Compound	Symmetry	Case	Method	Remark	Result
Rb3TeF	Pm-3m	-	r2SCAN	-	calculated smallest direct gap 2.788 eV
Pt2Ge	I4/mmm	-	PBEsol	-	elastic constant C13 172.5 GPa; elastic constant C33 221.1 GPa; elastic constant C44 57.25 GPa; Poisson's ratio (Hill average) 0.376; longitudinal speed of sound in a polycrystal 4.213 km/s; transverse speed of sound in a polycrystal 1.875 km/s
CaMgSe2	R3m	-	RPA@r²SCAN	-	energy of formation -1.80 eV per atom
MnAg2AuS4	I-42m	-	HSE06	-	lowest optical phonon at the zone centre (negative if imaginary) -43.90 cm⁻¹
Be2TeO	Cmmm	-	evGW0@r²SCAN	-	calculated band gap 1.44 eV
SrCa2S3	P-3m1	in the SrCa2Se3 lattice	r²SCAN+D3(BJ)	-	calculated band gap 3.05 eV
TiZrB2	Amm2	-	r²SCAN+rVV10	-	volume 12.1 Å³ per atom
Ta2Sn	I4/mmm	-	MACE-MPA-0 (machine-learned potential)	-	lowest optical phonon at the zone centre (negative if imaginary) 111.9 cm⁻¹
ordered CuIn0.5Al0.5S1.5Se0.5	P1	-	PET-MAD-S 1.6 (machine-learned potential)	-	energy of formation -0.78 eV per atom
Ti2Co	I4/mmm	-	LAK	-	density of states within about 0.2 eV of the Fermi level 0.759 states/eV per atom; mean Fermi velocity 3.207 10⁵ m/s; spin polarisation near the Fermi level 15.11 %; largest spin moment on one atom 1.547 μB
Mg3Ge2CN6	C2/m	-	PBEsol	doubtful: it relaxed to a cell whose proportions differ from the given one's by over 8%	hole mass (harmonic mean over directions) 0.963 m_e; highest zone-centre vibration of the computed cell 2007 cm⁻¹; energy of mixing from MgCN2 and MgGeN2 in the R-3m structure 357.7 meV/atom
CoNiSi2	P4mm	-	RPA@r²SCAN	-	energy of formation -0.31 eV per atom